DFT results

AlBN₂ in P4̄m2, no. 115 by rSCAN (remark: doubtful: the cell and its end members may not have kept one structure) => excess enthalpy over a mechanical mixture of F4̄3m BN and F4̄3m AlN 349.3 meV per atom